Computed values

Ga4 Pt13 Y6 in Im-3m, cubic / r2SCAN / stiffness coefficient c$_{11}$: 212 GPa / stiffness coefficient c$_{12}$: 132 GPa / stiffness coefficient c$_{44}$: 76.5 GPa